DFT results

At the BEEF-vdW level, the TiTaMo<sub>3</sub>(010) surface in Fmm2, No. 42 (film thickness 9.1 Å) shows a work function of 4.76 eV.
According to HSE06, the Rh<sub>2</sub>In<sub>9</sub>(001) surface in P2<sub>1</sub>/c, No. 14 (film thickness 9.7 Å) has a work function of 4.11 eV.
According to PBEsol, a film, in (100) orientation, of VRh<sub>2</sub> (slab thickness of about 10 Å) has a work function of 4.53 eV.
According to HSE06, the Sc<sub>3</sub>AsTe<sub>2</sub>(010) surface in C2/c, No. 15 (film thickness 18.0 Å) has a work function of 3.30 eV.
According to PBEsol, the (110) surface of Zr2TaFe in P4mm (4.4 Å film) has a work function of 4.02 eV.
According to HSE06, the RuRhPt<sub>2</sub>Al<sub>4</sub>(110) surface in P4mm, No. 99 (film thickness 8.7 Å) (remark: doubtful) has a work function of 4.81 eV.
At the MS2 level, a 2D sheet of HfZrS<sub>2</sub>Te<sub>2</sub> in P2/m, No. 10 (3L) shows a work function of 5.15 eV.
At the r2SCAN level, the Ta<sub>2</sub>MoGa<sub>2</sub>(100) surface in P4/mbm, No. 127 (film thickness 6.7 Å) shows a work function of 4.52 eV.
At the HSEsol+SOC level, the Ta<sub>2</sub>Mo<sub>5</sub>(0001) surface in R-3m, No. 166 (film thickness 12.8 Å) shows a work function of 3.96 eV.
According to HSE06, the IrIn(100) surface in C2/m, No. 12 (film thickness 12.0 Å) (remark: doubtful: the cells may differ in a second way, such as a distortion that only some of them made, so their differences needn't come from the stated change) has a work function of 4.08 eV.
According to r2SCAN, the ZrTi<sub>2</sub>V<sub>2</sub>N<sub>5</sub>(110) surface in I4/mmm, No. 139 (film thickness 8.5 Å) has a work function of 2.77 eV.
According to r2SCAN, the MoCo<sub>3</sub>Ni<sub>4</sub>(100) surface in I4/mmm, No. 139 (film thickness 3.5 Å) has a work function of 4.64 eV.
According to PBEsol+D3(BJ), the (100) surface of B3N2P in I-4m2 (5.5 Å film) (remark: doubtful) has a work function of 4.46 eV.
According to PBEsol, the Hf<sub>2</sub>NbGa(110) surface in P4/mmm, No. 123 (film thickness 7.3 Å) has a work function of 4.47 eV.
According to HSE06, a film, in (10-10) orientation, of Mg<sub>3</sub>Y<sub>3</sub>Ir<sub>2</sub>Au (slab thickness of about 13 Å, indexed in the ordered cell, Y atoms nearest the surface replaced with La) has a work function of 2.40 eV.
According to HSE06, the CrFe<sub>3</sub>Sb<sub>4</sub>(10-10) surface in P-3m1, No. 164 (film thickness 3.4 Å) has a work function of 4.47 eV.
At the r2SCAN level, the VAu<sub>8</sub>(001) surface in I4/mmm, No. 139 (film thickness 8.0 Å) (remark: not the ground state) shows a work function of 4.76 eV.
At the r2SCAN level, the SrMgPdGe<sub>2</sub>(100) surface in I-4m2, No. 119 (film thickness 4.3 Å) shows a work function of 2.90 eV.
At the PBEsol level, the NiCu<sub>2</sub>Zn<sub>3</sub>(110) surface in P4/mmm, No. 123 (film thickness 7.6 Å) shows a work function of 4.51 eV.
At the HSE06 level, the Ba<sub>8</sub>AuIn<sub>2</sub>(001) surface in C2/m, No. 12 (film thickness 7.6 Å) shows a work function of 2.47 eV.
According to PBEsol, the TiNiGe<sub>2</sub>(100) surface in P4/nmm, No. 129 (film thickness 11.0 Å) has a work function of 4.47 eV.
At the PBEsol level, the (110) surface of Sc6As2S in C2/m (7.0 Å film) shows a work function of 3.44 eV.
According to PBEsol, the LaPd<sub>2</sub>Au(001) surface in Pmma, No. 51 (film thickness 13.7 Å) has a work function of 3.90 eV.
According to LDA, the Mg<sub>3</sub>Au<sub>2</sub>Zn(110) surface in P4/mmm, No. 123 (film thickness 11.7 Å) has a work function of 3.85 eV.